cubic GaAs, As vacancy paired with Cu substituting for Ga (V_As–Cu_Ga), lowest-energy configuration for each charge state | DFT-r2SCAN | lowest principal value of the elastic dipole (positive if it expands the crystal) (charge +1, Fermi level at the valence band top) 2.5 eV | middle principal value of the elastic dipole (positive if it expands the crystal) (charge +1, Fermi level at the valence band top) 7.6 eV | highest principal value of the elastic dipole (positive if it expands the crystal) (charge +1, Fermi level at the valence band top) 7.6 eV
B4 ZnO, Be interstitial defect (Be_i), at the lowest point of the migration energy curve | DFT-r2SCAN (remark: not checked against measurements) | lowest principal value of the elastic dipole (positive if it expands the crystal) (charge +2, Fermi level at the valence band top) 11.6 eV | middle principal value of the elastic dipole (positive if it expands the crystal) (charge +2, Fermi level at the valence band top) 11.6 eV | highest principal value of the elastic dipole (positive if it expands the crystal) (charge +2, Fermi level at the valence band top) 14.0 eV
sinoite (Si2N2O), Zn substituting for Si (Zn_Si), lowest-energy configuration for each charge state | DD-r2SCAN (remark: the supercell may bias an open shell's anisotropy; not checked against measurements) | lowest principal value of the elastic dipole (positive if it expands the crystal) (charge -1, Fermi level at the valence band top) 5.9 eV | middle principal value of the elastic dipole (positive if it expands the crystal) (charge -1, Fermi level at the valence band top) 13.0 eV | highest principal value of the elastic dipole (positive if it expands the crystal) (charge -1, Fermi level at the valence band top) 15.0 eV
3C-SiC [F-43m], H interstitial defect paired with B substituting for Si (H_i–B_Si), lowest-energy configuration for each charge state | DFT-HSE06 (remark: not checked against measurements) | lowest principal value of the elastic dipole (positive if it expands the crystal) (charge 0) -8.2 eV | middle principal value of the elastic dipole (positive if it expands the crystal) (charge 0) -8.2 eV | highest principal value of the elastic dipole (positive if it expands the crystal) (charge 0) 10.4 eV
wurtzite AlN [P63mc], Ir on Al's site, in its lowest form at each charge | DD-r2SCAN (remark: not checked against measurements) | lowest principal value of the elastic dipole (positive if it expands the crystal) (charge +2, Fermi level at the valence band top) 1.6 eV | middle principal value of the elastic dipole (positive if it expands the crystal) (charge +2, Fermi level at the valence band top) 1.6 eV | highest principal value of the elastic dipole (positive if it expands the crystal) (charge +2, Fermi level at the valence band top) 13.1 eV
monoclinic ZrO2 [P2_1/c], Pb substituting for Zr (Pb_Zr), lowest-energy configuration for each charge state | HSEsol (remark: not checked against measurements) | lowest principal value of the elastic dipole (positive if it expands the crystal) (charge -2, Fermi level at the valence band top) 14.4 eV | middle principal value of the elastic dipole (positive if it expands the crystal) (charge -2, Fermi level at the valence band top) 20.3 eV | highest principal value of the elastic dipole (positive if it expands the crystal) (charge -2, Fermi level at the valence band top) 28.2 eV
o-HfO2 [Pca2_1], O vacancy paired with a Hf vacancy (V_O–V_Hf), lowest-energy configuration for each charge state | DD-r2SCAN (remark: the supercell may bias an open shell's anisotropy; a doubtful electronic state; not checked against measurements) | lowest principal value of the elastic dipole (positive if it expands the crystal) (charge -3, Fermi level at the valence band top) 2.9 eV | middle principal value of the elastic dipole (positive if it expands the crystal) (charge -3, Fermi level at the valence band top) 13.5 eV | highest principal value of the elastic dipole (positive if it expands the crystal) (charge -3, Fermi level at the valence band top) 15.0 eV
rutile SnO2 [P42/mnm], F on O's site next to a vacancy of O, in its lowest form at each charge | DFT-HSE06 (remark: not checked against measurements) | lowest principal value of the elastic dipole (positive if it expands the crystal) (charge +1, Fermi level at the valence band top) -3.8 eV | middle principal value of the elastic dipole (positive if it expands the crystal) (charge +1, Fermi level at the valence band top) 0.1 eV | highest principal value of the elastic dipole (positive if it expands the crystal) (charge +1, Fermi level at the valence band top) 10.9 eV